Computed values

| Crystal | Space group | System | Method | Calculated bandgap energy [eV] | measured |
|---|---|---|---|---|---|
| LiIO3 | P63 | +1.6% (0001) biaxial strain, out-of-plane dimension fixed | DFT-HSE06 | 5.18 | unstrained LiIO3 (P63): band gap 4.37 eV (298 K) |
| LuAlO3 | R-3c | at the lattice parameters of LaAlO3 | WC | 4.33 | - |